crystal; space group; case; theory; remark; result; experiment
Y₂ThNi₂; C2/m, No. 12; (001) surface plane; r²SCAN; -; work function 3.24 eV; -
Sr3Zn2As2S2; R-3m; -; G₀W₀@r2SCAN (with r2SCAN's spin-orbit coupling added); -; "computed minimum direct band gap (G0W0+SOC) 1.57 eV; computed difference between the direct and fundamental band gaps (G0W0+SOC) 0.03 eV"; -
CuGePS; Pca21; -; r²SCAN; -; "density 4.42 g cm⁻³; energy relative to the most stable decomposition products 6 meV atom⁻¹; E_coh 3.82 eV per atom"; -
BaSrCuGaO₃Se; P4/nmm, No. 129; (001) surface plane; HSE06, as a correction to r2SCAN+rVV10; -; "HSE06 ionisation potential (IP) 2.28 eV; depth of the HSE06 conduction band edge below the vacuum level at the most stable surface 0.87 eV"; -
CaNi₄Al; Cmmm, No. 65; (100) surface plane, nonmagnetic calculation; GGA-PBEsol; -; surface energy per unit area 1.77 J/m2; -
Ir₃Si; Cmcm, No. 63; (131) surface plane; r²SCAN; on (131), with the saddle 0.31 eV below the gas; r²SCAN barrier height Eb for dissociative chemisorption of gaseous H₂O 0.00 eV; -
Ag₂CrO₄; Fddd, No. 70; -; r²SCAN; -; "density 5.71 g cm⁻³; energy relative to the most stable decomposition products 8 meV atom⁻¹; E_coh 4.11 eV per atom"; Ag2CrO4 (Pnma): density = 5.63 g/cm³ (298 K)
Ta₁₀Ge₆Si; P-31m, No. 162; (2-1-12) surface plane; r²SCAN; -; work function 4.26 eV; -
Ba₄As₂Te; I-42d, No. 122; (310) surface plane; r2SCAN+rVV10; -; surface energy per unit area 0.70 J/m2; -
HgZn3Se2S2; C2; -; the study of doping limits (r2SCAN, against HSE06's band edges); -; "VBM-referenced Fermi energy at the hole-doping limit -0.18 eV; n-type dopability limit below the conduction-band minimum (CBM) 0.03 eV"; -
HgZnTi5N4; P3m1; -; r²SCAN; -; cell volume per atom 11.7 A^3/atom; -
Fe2TeO6; P42/mnm; -; HSE; -; computed bandgap 3.30 eV; -
(C2H6)(S12); R-3m; -; r2SCAN+rVV10; -; "density 1.80 g cm⁻³; energy relative to the most stable decomposition products 18 meV atom⁻¹; E_coh 3.40 eV per atom"; -
Y₄C₇; P2₁/c, No. 14; -; r2SCAN+rVV10; -; cell volume per atom 14.4 A^3/atom; -
Mg11Ni24VO36; Cmmm; -; r2SCAN+U; -; "density 5.77 g cm⁻³; energy relative to the most stable decomposition products 20 meV atom⁻¹"; -
Li₂ZnGaAlS₅; C2, No. 5; -; HSEsol; -; net magnetic moment μ 0.00 μB per atom; -